Simulation summary

According to GFN1-xTB (tight binding), TaW7 [C2/m] ((001) in-plane biaxial strain of -2.25%) has a volume per atom of 16.3 Å^3/atom. According to PBE, PdNiSn2 [Pmc21] (+1.5% uniaxial strain along [010]) has an electronic DOS in a window of about ±0.2 eV centered on the Fermi energy of 0.278 states/eV per atom. According to PBE0@PBE, SnPtS4 [P2/m] ((100) in-plane biaxial strain of -0.5%) has a theoretical minimum vertical band gap of 2.392 eV. At the PET-OMAD-S (machine-learned potential) level, GaB2N3 [Imm2] (+1.6% biaxial strain in the (001) plane) shows an energy difference ΔE with respect to the unstrained lattice of 6.461 meV per atom and an average in-plane stress (tensile positive) of 8.470 GPa.